DFT results

orthorhombic Cd3HgSe4 (Pmm2) by DFT-PBEsol => lattice parameter a 4.321 Å, unit cell dimension b 8.636 Å, c-axis length 6.094 Å, crystal density 6.234 g/cc, mean nearest-neighbor separation 2.640 Å